crystal  symmetry  method  remark  enthalpy of mixing ΔH_mix with respect to pure Fm-3m calcium and Fm-3m silver [meV per atom]
Ca-Ag compound CaAg  P4/mmm, No. 123  PET-OMat-S (machine-learned potential)  doubtful: the cell and its end members may not have kept one structure  -320.8